crystal  symmetry  method  average nearest-neighbor distance at the 7-coordinate Pt site [angstrom]
PtCoB2  P21/m  DFT (PBEsol)  2.329